Calculated properties

B2GP-PLYP-D3(BJ)//ωB97X-D3(BJ) gives the gas-phase dissociative ionization e⁻ + Cu(OiPr) → Cu⁺ + OiPr + 2 e⁻ (remark: not checked against measurements) an E_th (thermochemical, 0 K) of 10.52 eV.

CCSD(T)//ωB97X-D3(BJ) gives Br⁻ formation from gaseous NiBr2 by electron-induced ion-pair dissociation, leaving NiBr⁺ (remark: not checked against measurements; a ground state's spin is unsure) an E_th (thermochemical, 0 K) of 9.00 eV.

PBE0-D3(BJ)//ωB97X-D3(BJ) predicts that dissociative electron attachment to gas-phase SiHFClI yielding Cl⁻ and SiHFI (remark: not checked against measurements) has an E_th (thermochemical, 0 K) of 1.11 eV.

ωB97M-V//ωB97X-D3(BJ) gives the gas-phase dissociative ionization e⁻ + GeEt → Ge + C2H5⁺ + 2 e⁻ (remark: not checked against measurements; an atom's spin-orbit lowering may be too small) an E_th (thermochemical, 0 K) of 10.42 eV.

r2SCAN-D4//ωB97X-D3(BJ) gives the gas-phase dissociative electron attachment e⁻ + EtC≡CEt → CH3CH2CCCH2⁻ + CH3 (parent molecule: 3-hexyne) (remark: not checked against measurements) an E_th (thermochemical, 0 K) of 2.19 eV.

ωB97M-V//ωB97X-D3(BJ) gives dissociative electron attachment to gas-phase VI2 yielding I⁻ and VI (remark: not checked against measurements) an E_th (thermochemical, 0 K) of 0.24 eV.

PBE0-D3(BJ)//ωB97X-D3(BJ) gives dissociative electron attachment to gas-phase BH(NH2)2 forming NH2⁻ and BH(NH2) (remark: not checked against measurements) an E_th (thermochemical, 0 K) of 4.85 eV.

ωB97M-V//ωB97X-D3(BJ) gives the gas-phase ion-pair formation e⁻ + MoCl5(OMe2) → MoCl5⁻ + Me2O⁺ + e⁻ (remark: not checked against measurements) an E_th (thermochemical, 0 K) of 6.01 eV.

r2SCAN-D4//ωB97X-D3(BJ) predicts that dissociative electron attachment to gas-phase SiFCl3 yielding F⁻ and SiCl3 (remark: not checked against measurements) has an E_th (thermochemical, 0 K) of 3.14 eV.

ωB97M-V//ωB97X-D3(BJ) gives the gas-phase ion-pair formation e⁻ + SiF3(OEt) → SiF3⁻ + OEt⁺ (rearranged) + e⁻ (remark: not checked against measurements) an E_th (thermochemical, 0 K) of 9.12 eV.

PBE0-D3(BJ)//ωB97X-D3(BJ) predicts that the gas-phase dissociative ionization e⁻ + allyl → CH2=C=CH2 + H⁺ + 2 e⁻ (parent molecule: allyl radical) (remark: not checked against measurements) has an E_th (thermochemical, 0 K) of 16.12 eV.

ωB97M-V//ωB97X-D3(BJ) gives the gas-phase dissociative ionization e⁻ + Mg(tBu)Cl → MgCl + tBu⁺ + 2 e⁻ (remark: not checked against measurements) an E_th (thermochemical, 0 K) of 8.72 eV.

B2GP-PLYP-D3(BJ)//ωB97X-D3(BJ) predicts that the gas-phase dissociative electron attachment e⁻ + Sn(OtBu)4 → Sn(OtBu)3 + OtBu⁻ (remark: not checked against measurements) has an E_th (thermochemical, 0 K) of 1.61 eV.

B2GP-PLYP-D3(BJ)//ωB97X-D3(BJ) gives the gas-phase dissociative ionization e⁻ + MoCl5(OMe2) → MoCl5⁺ + Me2O + 2 e⁻ (remark: not checked against measurements) an E_th (thermochemical, 0 K) of 9.60 eV.

PBE0-D3(BJ)//ωB97X-D3(BJ) gives the gas-phase dissociative electron attachment e⁻ + SiF2(NEt2) → SiF2⁻ + NEt2 (remark: not checked against measurements) an E_th (thermochemical, 0 K) of 1.63 eV.

PBE0-D3(BJ)//ωB97X-D3(BJ) predicts that F⁻ formation from gaseous SF2 by electron-induced ion-pair dissociation, leaving SF⁺ (remark: not checked against measurements) has an E_th (thermochemical, 0 K) of 10.61 eV.

B2GP-PLYP-D3(BJ)//ωB97X-D3(BJ) predicts that neutral loss of NH2 on electron ionization of gaseous Ir(NH2)3 (products: Ir(NH2)2⁺ + NH2 + 2 e⁻) (remark: not checked against measurements; a ground state's spin is unsure) has an E_th (thermochemical, 0 K) of 11.47 eV.

CCSD(T)//ωB97X-D3(BJ) gives the gas-phase dissociative ionization e⁻ + SiH3(iPr) → SiH2(iPr)⁺ + H + 2 e⁻ (remark: not checked against measurements) an E_th (thermochemical, 0 K) of 10.91 eV.

PBE0-D3(BJ)//ωB97X-D3(BJ) predicts that the gas-phase dissociative ionization e⁻ + Ta(NtBu)Br → Ta(NtBu)⁺ + Br + 2 e⁻ (remark: not checked against measurements; a ground state's spin is unsure) has an E_th (thermochemical, 0 K) of 10.73 eV.

r2SCAN-D4//ωB97X-D3(BJ) gives I⁻ formation from gaseous BBr2I by electron-induced ion-pair dissociation, leaving BBr2⁺ (remark: not checked against measurements) an E_th (thermochemical, 0 K) of 7.50 eV.

r2SCAN-D4//ωB97X-D3(BJ) predicts that dissociative electron attachment to gas-phase Sn(NH2)4 forming NH2⁻ and Sn(NH2)3 (remark: not checked against measurements) has an E_th (thermochemical, 0 K) of 2.25 eV.

PBE0-D3(BJ)//ωB97X-D3(BJ) gives the gas-phase dissociative ionization e⁻ + Zr(NHMe)4 → Zr(NHMe)3 + NHMe⁺ (rearranged) + 2 e⁻ (remark: not checked against measurements) an E_th (thermochemical, 0 K) of 9.85 eV.

B2GP-PLYP-D3(BJ)//ωB97X-D3(BJ) predicts that the HCO⁻ + OH channel of dissociative attachment to HCOOH in the gas phase (parent molecule: formic acid) (remark: not checked against measurements) has an E_th (thermochemical, 0 K) of 4.35 eV.

B2GP-PLYP-D3(BJ)//ωB97X-D3(BJ) gives the gas-phase dissociative ionization e⁻ + SiCl3(NHtBu) → SiCl2(NHtBu)⁺ + Cl + 2 e⁻ (remark: not checked against measurements) an E_th (thermochemical, 0 K) of 11.27 eV.